We ran r2SCAN+U on trigonal Cs₃Ag₂NpBr₉ (No. 164) and found that its E above hull is 25 meV/atom and its crystallographic density Dx is 4.81 g/cm^3.